DFT results

Task: estimate the ωB97M-V//ωB97X-D3(BJ) result for the gas-phase dissociative ionization e⁻ + n-C3F7I → CF3CF2CFI⁺ + F + 2 e⁻ (parent molecule: heptafluoro-1-iodopropane).
Answer: 0 K thermochemical threshold energy 13.36 eV

Q: What does PBE0-D3(BJ) give for the gas-phase reaction SiH2Br2 + HF → SiHFBr2 + H2?
A: The ΔrH(298 K) is -114.8 kJ/mol and the entropy of reaction, ΔS_rxn (T = 298 K, P = 1 bar) is -18 J/(mol K).

Task: estimate the ωB97M-V/C-PCM//B3LYP-D4 result for aqueous-phase H3PO4 attack cleaving the Si–O linkage of a SiF3-OB(OH)2 cluster representing borosilicate glass (3 additional explicit H₂O, etchant at 1 mol L⁻¹, associative reaction path) (remark: this method missed its lab check).
Answer: product-complex free energy at 25 °C, referenced to the free reactants 23.7 kJ/mol

Q: What does r2SCAN ΔSCF on r2SCAN+rVV10 geometries give for a surface Ta atom (bonded to 5 N, and to Cl of the adsorbate; 0.5 Å below the adsorbate-free surface's top heavy atom) beside reacted HCl (split into Cl (on Ta) and H (on Ta)) on uncovered, distorted (100) face of TaN in its cubic phase (surface concentration Γ = 0.65 nm⁻²) (remark: its lab check passed, but had no case like this; the thin slab distorts; the surface is metastable, as it has a lower form; the slab is probably too thin, so it may be 0.4 eV off; its calibration, in a metal, may not carry over; other products may be lower)?
A: The Fermi-referenced Ta 4f7/2 XPS binding energy calibrated to a single measured peak is 24.13 eV.

Q: What does HSE06 give for B2 NiAl (Pm-3m) (remark: not checked against measurements)?
A: The spin-summed Fermi surface area is 42.1 Å⁻², the average Fermi velocity is 10.5 ×10⁵ m/s and the g(EF), electronic density of states per atom at the Fermi level is 0.295 states/(eV atom).

Task: estimate the transition-state theory on r2SCAN+rVV10 result for the reaction O-H* + HfCl4 → O-HfCl3* + HCl at a full inhibitor layer of bis(dimethylamino)dimethylsilane (bound by SiMe2(NMe2)2 + H* → SiC4H12N* + C2H7N; 1.8 per nm²), less one molecule per cell, on amorphous Al2O3 with 7.2×10¹⁴ OH/cm² (cell footprint 1.11 nm², gas pressure set to 10 Pa) (remark: not checked against measurements; one patch of a glass that a learned potential made; the slab has a lower form; with estimated vibrations).
Answer: decadic logarithm of the rate constant for release of the gaseous product from the surface in s⁻¹ at 250 °C 12.6 and log10 γ (γ = reaction probability per collision) at 250 °C 0.0

Q: What does PBE0-D3(BJ)//ωB97X-D3(BJ) give for the splitting of a free GaOI molecule into neutral GaO and I fragments (remark: not checked against measurements)?
A: The BDE(0 K) is 2.53 eV.

Task: estimate the r2SCAN-D4//ωB97X-D3(BJ) result for the gas-phase ion-pair formation e⁻ + AlMe(OtBu) → Al(OtBu)⁺ + CH3⁻ + e⁻ (remark: not checked against measurements).
Answer: 0 K thermochemical threshold energy 9.85 eV

Q: What does transition-state theory on HSE06-D3(BJ)//r2SCAN+rVV10 give for (tert-butyl)phosphine adsorbed on Si(110), with one H on each top Si atom (1.25 nm² cell, gas at 10 Pa) (remark: not checked against measurements)?
A: The common logarithm of the fraction of sites occupied by the intact molecule at equilibrium at 250 °C, disregarding reactions is -8.8.

Q: What does LC-ωPBE-D3(BJ)/SMD//B3LYP-D4 with no outer waters give for the aqueous conversion of [Ga(C2H7NO)(C2H8NO)(OH)(H2O)2]³⁺ (octahedral, singlet, ligand bound by 2 alcohol OH and 1 amine N, protonated at amine N and coordinated alcohol O ×2) to [Ga(C2H8NO)2(OH)2(H2O)2]³⁺ (octahedral, singlet, ligand bound by 2 alcohol OH, protonated at amine N ×2 and coordinated alcohol O ×2) (balanced by liquid water; ligand, in any protonation state: ethanolamine) (remark: not checked against measurements)?
A: The Gibbs energy change under standard-state conditions at 25 °C is 28.6 kJ/mol.

Task: estimate the PBEsol result for polar orthorhombic (Pca21) Hf0.5Zr0.5O2 with Al on 3.12% of the cation sites and Ta on 3.12% of the cation sites (stress-free, single Hf15Zr15AlTaO64 special quasirandom structure, lowest-barrier path found without constraints for polarization reversal in 32 formula units) (remark: not checked against measurements).
Answer: polarization reversal barrier 40.1 meV per formula unit

Q: What does transition-state theory on rev-vdW-DF2//r2SCAN+rVV10 give for the reaction MoCl5 → MoCl4* + Cl* at a full inhibitor layer of pyridine (bound by pyridine → C5H4N* + ½ H2; 4.6 per nm²), less one molecule per cell, on bare Mo(110) (1.54 nm² cell, gas at 10 Pa) (remark: not checked against measurements; an upper limit; with estimated vibrations)?
A: The log10 γ (γ = reaction probability per collision) at 400 °C is -0.2.

Task: estimate the HSE06 on r2SCAN geometries result for an In atom (bonded to 6 O at 2.12 to 2.33 Å) in amorphous InGaZnO_x (In/Ga/Zn molar ratio 3/1/1) (no defects, quench #1) (remark: such values missed their lab check, which had only other elements; a learned potential made the glass).
Answer: C_Q(¹¹⁵In) 124 MHz

Q: What does r2SCAN+SOC give for β-Mn-type Mo3Al2C (crystal structure from r2SCAN)?
A: The ballistic-limit conductance per cross-sectional area, current crossing the (001) plane is 0.314 ×10¹⁵ S/m², the ballistic-limit conductance per cross-sectional area, current crossing the (110) plane is 0.300 ×10¹⁵ S/m² and the ballistic-limit conductance per cross-sectional area, current crossing the (111) plane is 0.304 ×10¹⁵ S/m².

Q: What does PW6B95-D3(BJ)//ωB97X-D3(BJ) give for the abstraction WO2Cl2(g) + SiH3(g) → WO2Cl(g) + SiH3Cl(g) (remark: the same calculation in ωB97M-V missed its lab check on activation energies; the saddle lies below the separated products; strong spin-orbit coupling is left out)?
A: The 298 K activation enthalpy for the doublet channel measured from the separated-reactant asymptote is -21.3 kJ/mol.

Q: What does PBEsol give for Pd15P2 (R-3) (crystal structure from r2SCAN)?
A: The average Fermi velocity is 3.84 ×10⁵ m/s.

Q: What does ωB97M-V//PBE0-D3(BJ) give for the gas-phase reaction TiCl3(OiPr) → TiCl3(OH) + propene (remark: not checked against measurements)?
A: The ΔrH(298 K) is 87.2 kJ/mol, the ΔG (298 K, 1 bar) is 32 kJ/mol, the ΔG (500 K, 1 bar) is -9 kJ/mol and the ΔG (700 K, 1 bar) is -50 kJ/mol.

Task: estimate the RPBE-D3//r2SCAN+rVV10 result for Si2H6 adsorbed on hydroxylated monoclinic HfO2(-111), with 2.3 terminal OH, 2.3 bridging OH and 2.3 H2O per nm² (coverage 0.76 per nm², intact) (remark: not checked against measurements).
Answer: adsorption energy (negative if bound) -0.46 eV

Task: estimate the r2SCAN+rVV10 result for an N atom (bonded to 2 C and Al; accepting an H bond from O; one of 2 alike) of intact adsorbed Al(NMe2)3 on α-cristobalite SiO2(101) with 4.9 single silanols per nm² (coverage 0.61 per nm²) (remark: at best metastable, as a reacted form is lower).
Answer: bond distance R(N–C) 1.47 Å, bond distance R(N–Al) 1.86 Å, accepted H-bond length (H···acceptor, O donor) 1.68 Å and z − z(top heavy atom of the adsorbate-free surface) 1.6 Å

Task: estimate the r²SCAN result for the silicon self-interstitial in zirconium monosilicide (Cmcm) (remark: not checked against measurements).
Answer: migration volume along c 8.5 Å^3, effective attempt frequency from the Vineyard formula, c direction 5.5 THz and modulus of the saddle-point imaginary phonon frequency for c-axis migration 1.6 THz

Q: What does r2SCAN-D4//ωB97X-D3(BJ) give for the gas-phase dissociative ionization e⁻ + AlF3(NHMe2) → AlF3 + HNMe2⁺ + 2 e⁻ (remark: not checked against measurements)?
A: The 0 K thermochemical threshold energy is 9.90 eV.

Q: What does ωB97M-V//ωB97X-D3(BJ) give for the gas-phase EI fragmentation C3H6 + e⁻ → [CH3CHCH]⁺ (rearrangement ion) + H + 2e⁻ (parent molecule: propene)?
A: The 0 K thermochemical threshold energy is 11.90 eV.

Q: What does HSE06 give for carbon at the indium position in indium antimonide-I (remark: this charge state isn't settled)?
A: The closest carbon–antimony distance, charge state +1 is 2.31 Å and the off-center distance of the C dopant, charge state +1 is 0.05 Å.

Task: estimate the ωB97X-D3(BJ) result for the reactant complex of the gas-phase oxidative addition RuCl2(CO)2 + Si2H6 → Ru(SiH3)2Cl2(CO)2 (singlet).
Answer: breaking Si–Si bond length 2.33 Å, Mayer bond order of the Si-Si bond cleaved in the reaction 0.92, Ru–Si distance for the shorter bond formed in the reaction 2.43 Å, Ru–Si bond order (Mayer) for the shorter of the bonds formed in the reaction 0.43, Ru–Si distance for the longer bond formed in the reaction 4.12 Å and Mayer bond order (MBO) of the longer Ru–Si bond made in the reaction 0.00